Computed values

IrWO4 (space group I41md) was studied in optB86b-vdW (remark: doubtful: it includes the strain energy of another functional's geometry), where its excess enthalpy over a mechanical mixture of P42/mnm IrO2 and P42/mnm WO2 equals 14.63 meV atom⁻¹.